Simulation summary

A neutral indium monovacancy (6-fold site) in PtAu3In2 (space group C2/m, monoclinic) (36-atom cell) was studied in r2SCAN-L, where its electronic density of states near the Fermi level (within about 0.4 eV) equals 0.343 states/eV per atom.
UPt5 (space group F-43m, cubic) was studied in HISS, where its electronic density of states near the Fermi level (within about 0.4 eV) equals 0.863 states/eV per atom, its spin polarisation in the vicinity of the Fermi level equals 51.87 % and its maximum spin magnetic moment on a single atom equals 2.218 μ_B.
Neutral hydrogen in an interstitial position in Nb3W5 (space group Im-3m, cubic) (32-atom cell) was studied in HISS, where its electronic density of states near the Fermi level (within about 0.4 eV) equals 0.399 states/eV per atom.
SrCaPdNiAs4 (space group P1, triclinic) was studied in r2SCAN, where its electronic density of states near the Fermi level (within about 0.4 eV) equals 0.366 states/eV per atom and its mixing energy relative to Sr2PdNiAs4 and Ca2PdNiAs4 in the Amm2 structure equals 3.558 meV per atom.
A neutral native germanium interstitial in zirconium monogermanide (space group Cmcm, orthorhombic) (24-atom cell) was studied in HISS, where its electronic density of states near the Fermi level (within about 0.4 eV) equals 0.299 states/eV per atom.
Ir3ZnGa2 (space group P4/mmm, tetragonal) was studied in BEEF-vdW, where its electronic density of states near the Fermi level (within about 0.4 eV) equals 0.208 states/eV per atom.
Ti6SiC2N2 (space group C2/m, monoclinic) was studied in PBEsol, where its electronic density of states near the Fermi level (within about 0.4 eV) equals 0.385 states/eV per atom.
Within HSE06, LaPt4CuGa2 (space group R-3m) is found to have an electronic density of states near the Fermi level (within about 0.4 eV) of 0.344 states/eV per atom.
Within AM05, nitrogen-site hydrogen (next to 5 Sc and 1 Ti) in Sc3TiN4 (space group Cmmm, orthorhombic) (1 in 16) is found to have an electronic density of states near the Fermi level (within about 0.4 eV) of 0.237 states/eV per atom.
HfNbN2 (space group P-6m2) was studied in r2SCAN+SOC, where its electronic density of states near the Fermi level (within about 0.4 eV) equals 0.286 states/eV per atom.
Within HSE06, tellurium-site sulfur (next to 1 Ge and 2 Sb) in a sheet of GeSbTe3 (4.17% S) is found to have an electronic density of states near the Fermi level (within about 0.4 eV) of 0.416 states/eV per atom.
Within r2SCAN, a neutral niobium monovacancy (site 2 of 2) in ordered Ta0.5Nb0.5C (space group P2/m, monoclinic) (24-atom cell) is found to have an electronic density of states near the Fermi level (within about 0.4 eV) of 0.290 states/eV per atom.